{"compound": "Pt3CoY2Si4", "space_group": "P-4m2", "method": "SevenNet-l3i5 (machine-learned potential)", "average volume per atom [Å³ per atom]": 16.8}
{"compound": "MgNa2IBr3", "space_group": "Immm", "system": "at 1.5 gigapascals", "method": "SevenNet-0 (machine-learned potential)", "average volume per atom [Å³ per atom]": 31.0}
{"compound": "Pb2Ir", "space_group": "Fm-3m", "method": "HSE06 hybrid DFT", "average volume per atom [Å³ per atom]": 24.0}
{"compound": "Ru3CuNi2Pt2", "space_group": "I4mm", "method": "HISS", "average volume per atom [Å³ per atom]": 12.8}